{"compound": "aqueous [Nb(O2)3(H2O)2]⁻ ion", "system": "roughly dodecahedral, singlet, ligand bound by 6 O; ligand, in any protonation state: peroxide", "method": "B3LYP-D4/C-PCM with no outer waters", "minimum Nb–O_ligand bond length [angstrom]": 1.983, "longest bond from Nb to a ligand O atom [angstrom]": 2.006, "distance from Nb to the nearest coordinated water oxygen [angstrom]": 2.247, "Nb–H2O bond length (max) [angstrom]": 2.371}